formula & symmetry & case & method & remark & result \\
\hline
zinc-blende GaAs & F-43m & interstitial H next to interstitial H, charge 0, Cs but nearly D2d symmetry, local vibrational mode: the 3rd highest of 4, mainly a rattling of the whole H2 molecule & DFT-r2SCAN & - & fraction of the mode's kinetic energy on the other of the two defect H atoms 0.54; fractional contribution of one of the defect's two hydrogen atoms to the kinetic energy of the mode 0.45; vibration angle from a ⟨100⟩ direction for the other defect H atom 21 degrees \\
an adlayer of atomic C on Al-terminated θ-CuAl2(001) & - & 1.46 nm² cell & rev-vdW-DF2 & not checked against measurements; lies above a mixture of thinner and denser layers in rev-vdW-DF2 & mean reaction energy per adsorbate for forming the adlayer from CH4(g) and H2(g), at 2.7 nm⁻² 2.04 eV \\
dissociation of adsorbed CH2CH into adsorbed C2H2 and H on the Al/Co-terminated CoAl(110) surface & - & - & harmonic transition-state theory on RPBE//rev-vdW-DF2 & - & log10 kf(200 °C) in s⁻¹ 7.8; log10 kf(300 °C) in s⁻¹ 8.7; log10 kf(400 °C) in s⁻¹ 9.4; log10 of the reverse rate constant in s⁻¹ at 300 °C, per site at unit coverages 2.2 \\
gaseous RuF2Cl⁺ & - & quintet, cation of: chlorodifluororuthenium & ωB97M-V//ωB97X-D3(BJ) & the singlet is spin-contaminated, so the true gap may differ much; a ground state's spin is unsure & electronic energy of the singlet state with respect to the quintet state 0.40 eV \\
Pt(111) with adsorbed CH2C(O)CHC(CH)O & - & - & rev-vdW-DF2 & - & net QTAIM charge on the adsorbate -0.36 e; ΔWF on adsorption, 1.29 nm² per adsorbate 0.00 eV; ω_max of the adsorbate (harmonic) 3088 cm⁻¹ \\
Nb & Im-3m & interstitial O, in the lowest form on its migration path & RPBE & the same calculation in PBEsol missed its lab check & relaxation volume 7.8 Å³ \\
aqueous [MoO2(C2H4NO2)(C2H5NO2)(OH)] & - & octahedral, singlet, ligand bound by 1 amine N and 2 carboxyl O, protonated at amine N; ligand, in any protonation state: glycinate & B3LYP-D4/C-PCM with 12 explicit outer waters & - & average bond distance between Mo and the carboxyl O of the ligand 2.181 Å; average Mo–N(amine) bond length 2.338 Å; mean Mo–O(oxido) bond length 1.708 Å; d_avg(Mo–OH) 1.903 Å; hydrogen-bond number NHB (donor: solute, acceptor: outer waters) 3; number of solute–outer water hydrogen bonds with the solute as acceptor 6 \\
180-degree domain wall lying in (110) in ferroelectric Pca21 Hf0.75Zr0.25O2 & - & with the tetragonal pattern kept and the polar layers shifted by half a cell, cations ordered with one Zr in each 12-atom cell & HSE06 on r2SCAN+rVV10 geometries & not checked against measurements; the cell's two walls differ & DW energy 361.2 mJ/m²; Em of the whole wall for one step, with O retained in its cation tetrahedron 26.7 mJ/m² \\
pair of neutral Os and Bi atoms in vacuum & - & spin treatment: unrestricted, state: lowest found & scalar-relativistic r2SCAN & - & ⟨S**2⟩ at r = 1 Å 0.76; ⟨S**2⟩ at r = 1.1 Å 0.76; ⟨S**2⟩ at r = 1.2 Å 0.76; ⟨S**2⟩ at r = 1.3 Å 0.76; ⟨S**2⟩ at r = 1.4 Å 0.76; ⟨S**2⟩ at r = 1.5 Å 0.76 \\
(110) surface of RuAl with 1.0 terrace F per nm² & - & etch step *AlF2 + *F → AlF3(g) (the Al is an adatom, and takes F from the terrace), A = 1.00 nm² per surface cell & transition-state theory on rev-vdW-DF2//r2SCAN+rVV10 & not checked against measurements; its electronic state is in doubt; r2SCAN+rVV10's magnetism here may be an artefact; the products lie above the transition state & log10 of the barrier-crossing rate constant in s⁻¹ at 25 °C 9.8; log10 of the barrier-crossing rate constant in s⁻¹ at 250 °C 11.1; log10 of the barrier-crossing rate constant in s⁻¹ at 600 °C 11.8 \\
hydroxylated α-Al2O3(0001) surface with 15.3 bridging OH groups per nm² & - & C atom (in C8H11O2Si; bonded to H and 2 C; one of 5 alike) of the adsorbed product of the step O-H* + SiPh(OMe)3 → O-SiPh(OMe)2* + MeOH, areal coverage of 0.73 per square nanometer & PBEsol ΔSCF on r2SCAN+rVV10 geometries & its lab check passed, but had no case like this; the product may have lower forms & C 1s binding energy (referenced to the vacuum level of the adsorbate-free surface, calibrated to one measured line) 289.40 eV \\
Si0.5Ge0.5(100), with OH on each dimer's Si and H on its Ge, on alternate sides of the row & - & butanethiol adsorbed, slab cell with a surface area of 1.22 nm² & rev-vdW-DF2//r2SCAN+rVV10 & not checked against measurements; one random arrangement of the alloy & molecular adsorption energy (negative if bound) -0.64 eV \\
amorphous SiO2 with 4.1 OH/nm² & - & RuO4 adsorbed on a full inhibitor layer of acetic acid (bound by AcOH + OH* → C2H3O2* + H2O; 3.4 per nm²), slab cell with a surface area of 1.45 nm² & HSE06-D3(BJ)//r2SCAN+rVV10 & not checked against measurements; one patch of a glass that a learned potential made; the slab has a lower form & molecular adsorption energy (negative if bound) -0.58 eV \\
beta-N4Si3 & - & Pb_{Si}, M_tot = 0 μ_B at q = 0, M_tot = 1 μ_B at q = -1 & r2SCAN + one-dimensional multiphonon theory with HSE06 coupling & one charge is never the lowest (negative U); such values missed their lab check badly, and real capture can be far faster & direct multiphonon-emission cross section for conduction-band electron capture at 300 K, q = 0 3.5e-18 cm² \\
Ta-doped SnO2 (P42/mnm, 3.12% of Sn sites substituted, 8.6×10²⁰ cm⁻³) & - & neutral dopants in a periodic supercell, undoped r2SCAN lattice parameters & DFT-r2SCAN & the same calculation in HSE06 missed its lab check & [m_opt(SOC) − m_opt(no SOC)]/m_opt(no SOC) for the rigid-band pristine host with the same number of electrons 0.0 % \\
RuSi & Pm-3m & free-standing 0.41 nm thick (110) film, 2 atomic layers, 300 K, current along [001] & PBEsol + non-self-consistent spin-orbit coupling on rescaled r2SCAN geometries & not checked against measurements & Sharvin conductance per width GSh/W at a Fermi-level offset of -0.2 eV 5.43 G₀/nm; Sharvin conductance per width GSh/W at a Fermi-level offset of -0.1 eV 5.23 G₀/nm; Sharvin conductance per width GSh/W at a Fermi-level offset of +0.1 eV 5.08 G₀/nm; Sharvin conductance per width GSh/W at a Fermi-level offset of +0.2 eV 5.05 G₀/nm \\
Ta single atom + V_Se(top) in free-standing 1T-PtSe2 monolayer & - & - & r2SCAN+rVV10 & not checked against measurements; may not be converged; assumes that the spin changes freely; a lower state that displaces an atom of the sheet isn't counted; a site away from the opening is lower & through-plane migration barrier across the sheet from the deepest site 3.74 eV \\
interstitial-type O defect near the boundary of non-crystalline HfO2 on non-crystalline InGaZn4O7 & - & 2.8 Å into the amorphous InGaZn4O7 from interface 1, bonded to 1 In + 1 O + 1 Zn at charge +1, bonded to 1 Ga + 3 Zn at charge -2 & DFT-HSE06 & one site in one model; the glass itself may hold the carrier; its depth differs with its charge; this method missed its lab check; includes rebonding & ΔQ (0/-2) 20.5 amu^½ Å \\
amorphous In-Ga-O with In:Ga = 1:1 & - & In atom (bonded to 6 O; 2.72 Å from the defect) at interstitial H (charge +1; as a hydroxyl; nearest metals Ga at 2.5 Å, Ga at 2.6 Å, In at 2.7 Å, In at 3.0 Å and In at 3.0 Å) & DFT-r2SCAN & not checked against measurements; a learned potential made the glass; without the cell's charged background, about 0.2 eV higher per unit of positive charge; with the core hole its sign may differ & initial-state ΔBE(In 1s) vs. the In mean in the defect-free film 0.00 eV; initial-state In 1s core-level binding energy shift relative to the same atom in the defect-free structure 0.41 eV \\
Sc-doped polar orthorhombic (Pca2_1) HfO2 with Sc on 6.25% of cation sites, compensating vacancies on 1.56% and uncompensated vacancies on 3.12% of the O sites & - & stress-free, single Hf30Sc2O61 special quasirandom structure, collective polarization reversal through the nonpolar tetragonal intermediate & DFT-r2SCAN & the same calculation in r2SCAN+rVV10 missed its lab check; real films switch at far lower fields & homogeneous-switching coercive field from the path's steepest slope, forward 16.2 MV/cm; Ec (intrinsic, max. path slope, backward) 12.7 MV/cm \\
Si-I & - & (As_{Si}–Zn_{Si}) defect complex, most stable geometry for each charge state & DFT-HSE06 & - & thermodynamic transition level ε(0/-1) relative to the valence band maximum at a hydrostatic volumetric strain of -1.5% 0.322 eV; thermodynamic transition level ε(0/-1) relative to the valence band maximum at a hydrostatic volumetric strain of +1.5% 0.335 eV; defect level (0/-1) above Ev with -2% biaxial strain in the (001) plane, in the energetically preferred orientation 0.311 eV; defect level (0/-1) above Ev with +2% biaxial strain in the (001) plane, in the energetically preferred orientation 0.238 eV; ε(0/-1) − E_VBM for the lowest-energy orientation under [110] uniaxial stress at -1% strain 0.308 eV; ε(0/-1) − E_VBM for the lowest-energy orientation under [110] uniaxial stress at +1% strain 0.319 eV \\
Pbcn HfO2 (010) slab in vacuum (4 cation layers) & - & indexing cell: 4.9 × 5.7 × 5.2 Å, adsorbates: none & r2SCAN+rVV10 & not checked against measurements; the k-mesh can miss a band edge & ionisation energy (mean of both faces) 7.32 eV; electron affinity E_vac − EC (avg. of both sides) 2.71 eV; computed band gap (counting any surface states) 4.61 eV \\
the gas-phase dissociative ionization e⁻ + TiI4 → TiI3⁺ + I + 2 e⁻ & - & - & ωB97M-V//ωB97X-D3(BJ) & not checked against measurements; includes a large, rough spin-orbit shift & 0 K thermochemical limit for the reaction 10.65 eV \\
formation of the SiF3⁺/SH⁻ ion pair in electron collisions with free SiF3(SH) molecules & - & - & ωB97M-V//ωB97X-D3(BJ) & not checked against measurements & 0 K thermochemical limit for the reaction 10.94 eV \\
C diffusion along the coincidence interface of Rh(111) with Ti-terminated TiN(111) & - & matched at 16:13 surface cells, rotated by 13.9°, TiN strained by -0.4% and -0.4% & DFT-r2SCAN & this method missed its lab check; an idealized interface; metastable, as the host can rebuild around the defect & excess energy of C on a substitutional site over the most favorable C configuration there 1.76 eV \\
hydroxylated MgO(111), with 13.1 bridging OH per nm² & - & Ti atom (bonded to 4 Cl, and to O of the surface) of intact adsorbed TiCl4, coverage 1.09 per nm² & HSE06 ΔSCF on r2SCAN+rVV10 geometries & not checked against measurements; a bond of the surface opens; less sure, as electrons probably drifted into a level that the hole pulls down; less sure for a transition metal in a compound & Ti 2p3/2 XPS peak shift in binding energy, referenced to Ti with 4 bonded Cl neighbours in TiCl4 vapour -4.53 eV \\
gas-phase dissociation Rh(Me-amd)(C2H4)2 → Rh(C2H4)2 + Me-amd & - & Me-amd: N,N'-dimethylacetamidinato & r2SCAN-D4//ωB97X-D3(BJ) & not checked against measurements & ΔE_diss(0 K) 3.29 eV \\
gas-phase reaction [Cu(OH)]2 → 2 Cu(OH) & - & - & a collision-limit estimate on CCSD(T)//PBE0-D3(BJ) & not checked against measurements; a large T1 diagnostic & upper-limit estimate of log10(k∞ / s⁻¹) at T = 200 °C -7.1; upper-limit estimate of log10(k∞ / s⁻¹) at T = 300 °C -3.0; upper-limit estimate of log10(k∞ / s⁻¹) at T = 400 °C -0.1 \\
amorphous InGaZnO4 & - & Zn atom (bonded to 4 O; to 3 O without the defect; 3.78 Å from the defect) at an O vacancy (charge +2; the missing O was bonded to 2 In and 2 Zn; nearest metals Zn at 2.2 Å, In at 2.3 Å, In at 2.4 Å, Zn at 2.5 Å and Zn at 3.4 Å) & DFT-r2SCAN & not checked against measurements; a learned potential made the glass; without the cell's charged background, about 0.2 eV higher per unit of positive charge; with the core hole its sign may differ & initial-state ΔBE(Zn 1s) vs. the Zn mean in the defect-free film 0.64 eV; initial-state Zn 1s core-level binding energy shift relative to the same atom in the defect-free structure -0.18 eV \\
CuSr & P63/mmc, No. 194 & geometry optimized at the r²SCAN level & DFT-HSE06 & without dispersion, so weakly bound layers or chains may lie too far apart & ρλ along the a axis at constant λ 20.1 ×10⁻¹⁶ Ω m²; (ρ₀λ)_c, constant mean free path 19.2 ×10⁻¹⁶ Ω m²; ρλ product (constant mean free path, from the direction-averaged conductivity) 19.8 ×10⁻¹⁶ Ω m² \\
oxygen vacancy in amorphous In–Ga–Zn–O (In:Ga:Zn = 1:3:6) & - & averaged over samples & DD-PBE0 + transition-state theory with r2SCAN prefactors & a learned potential made the glass; not checked against measurements & log10 D (cm²/s) at 100 °C, q = +2 -22.2; log10 D (cm²/s) at 200 °C, q = +2 -17.8; log10 D (cm²/s) at 300 °C, q = +2 -14.9; log10 D (cm²/s) at 400 °C, q = +2 -12.9 \\
hydrolytic Si–O cleavage facilitated by aqueous F⁻ in a SiF3-OSi(OH)3 cluster representing SiO2 & - & 3 additional explicit H₂O, etchant at 1 mol L⁻¹, associative reaction path & ωB97M-V/C-PCM//B3LYP-D4 & this method missed its lab check; the vibrations don't confirm a saddle & G_rel of transition state 2 (H transfer and Si–O bond rupture, 25 °C, zero at the isolated reactants) 12.3 kJ/mol \\